Calculated properties

## As6 B1 Ga4 In1 [Pm]
r2SCAN meta-GGA results
energy of formation: -0.3 eV/atom

## silver metaborate (AgBO<sub>2</sub>) [C2/c]
r2SCAN+D3(BJ) results
energy of formation: -1.6 eV/atom

## Ni1 Y2 Zn1 [Fm-3m]
SevenNet-l3i5 (machine-learned potential) results
energy of formation: -0.3 eV/atom

## Ni2 Si4 Ti3 [C2/m]
DFT (PBEsol) results
energy of formation: -0.8 eV/atom

## Fe6 Si1 Sn2 [P-62m]
SCAN results
energy of formation: 0.0 eV/atom

## SnGe8C [R3m]
PET-MAD-S 1.6 (machine-learned potential) results
energy of formation: 0.3 eV/atom

## Au1 In1 [Cmcm]
HSE06 hybrid DFT results
remark: doubtful: it includes the strain energy of another functional's geometry
energy of formation: -0.2 eV/atom
observed: Au1 In1 (phase not stated): formation enthalpy = -10.8 kcal/mol (298.15 K)

## Pd2 Si1 Y1 [P6<sub>3</sub>/mmc]
r2SCAN+rVV10 results
energy of formation: -0.9 eV/atom

## zirconium tritelluride (ZrTe<sub>3</sub>) [P2<sub>1</sub>/m]
rVV10 results
energy of formation: -0.6 eV/atom

## copper germanide (Cu<sub>3</sub>Ge) [Pm-3m]
HSE06 hybrid DFT results
remark: doubtful: it includes the strain energy of another functional's geometry
energy of formation: 0.0 eV/atom

## Cu2 S4 Si1 Sr1 [I-42m]
HSE06 hybrid DFT results
energy of formation: -1.0 eV/atom

## Cu8Pt3 [C2/m]
r2SCAN meta-GGA results
energy of formation: -0.1 eV/atom

## Ac1 Br1 F1 I1 [R3m], two-dimensional structure, 1 layer
r2SCAN+D3(BJ)+SOC results
energy of formation: -3.1 eV/atom

## Ag1 S4 Tl1 Zn2 [I-42m]
MACE-MPA-0 (machine-learned potential) results
energy of formation: -0.5 eV/atom

## Bi2 In3 La1 [C2/c]
optPBE-vdW results
remark: doubtful: it includes the strain energy of another functional's geometry
energy of formation: -0.3 eV/atom

## TiPdSi [P-62m]
DFT (PBEsol) results
energy of formation: -0.9 eV/atom

## Al2 Cu5 Ga1 [I4/mmm]
PET-OMAD-S (machine-learned potential) results
energy of formation: -0.2 eV/atom

## Br6 Rb2 Re1 [Fm-3m]
r2SCAN meta-GGA results
remark: not the ground state
energy of formation: -1.4 eV/atom

## AlB2PAs2 [Imm2]
WC results
remark: doubtful: it includes the strain energy of another functional's geometry
energy of formation: -0.1 eV/atom

## F6 K3 La1 [C2/m]
DFT (PBEsol) results
energy of formation: -3.3 eV/atom

## Co3 Cu6 Ni1 [C2]
r2SCAN meta-GGA results
energy of formation: 0.1 eV/atom

## La1 O1 Sn1 [P4/nmm]
MACE-MPA-0 (machine-learned potential) results
energy of formation: -2.3 eV/atom

## Cu2 P1 [P4/nmm]
DFT (PBEsol) results
energy of formation: 0.0 eV/atom

## Ag4 Sc1 [I4/m]
SevenNet-0 (machine-learned potential) results
energy of formation: -0.2 eV/atom

## Pt2SnGeSe2 [P21]
r2SCAN meta-GGA results
energy of formation: -0.6 eV/atom

## Y4Ga2Sn3Ge [Cm]
MACE-MPA-0 (machine-learned potential) results
energy of formation: -0.6 eV/atom

## Co2NiCu2 [I4mm]
DFT (PBEsol) results
energy of formation: 0.1 eV/atom

## Cd1 Hg2 Se5 Zn2 [R3m]
HSE06 hybrid DFT results
energy of formation: -0.6 eV/atom

## In2 Mn1 S6 Zr2 [C2/m]
AM05 results
remark: not the ground state; doubtful: it includes the strain energy of another functional's geometry
energy of formation: -1.0 eV/atom

## Lu2 Ni2 Sn1 [P4/mbm]
r2SCAN meta-GGA results
energy of formation: -0.6 eV/atom

## Cu1 In1 S1 Te1 [Cc]
r2SCAN meta-GGA results
energy of formation: -0.5 eV/atom

## In2Ga2AlAs5 [I-4m2]
DFT-LDA results
remark: doubtful: it includes the strain energy of another functional's geometry
energy of formation: -0.3 eV/atom